{"formula": "clean GaAs(110) surface", "case": "surface As atom (bonded to 3 Ga, and to Si of the adsorbate; 0.4 Å below the adsorbate-free surface's top heavy atom) beside reacted Si2Cl6 (split into Cl5Si2 (on As) and Cl (on Ga)), coverage = 0.74/nm2", "xc": "PBEsol ΔSCF on r2SCAN+rVV10 geometries", "remark": "its lab check passed, but had no case like this; other products may be lower", "ΔE_B(As 3d5/2) relative to the substrate line [eV]": 0.45}
{"formula": "clean InAs(110) surface", "case": "surface As atom (bonded to 3 In, and to W of the adsorbate; 0.4 Å below the adsorbate-free surface's top heavy atom) beside the adsorbed product of the step WF6 → WF5* + F*, coverage = 0.64/nm2", "xc": "HSE06 ΔSCF on r2SCAN+rVV10 geometries", "remark": "its lab check passed, but had no case like this; the product may have lower forms; less sure, as electrons probably drifted into a level that the hole pulls down", "ΔE_B(As 3d5/2) relative to the substrate line [eV]": 0.38}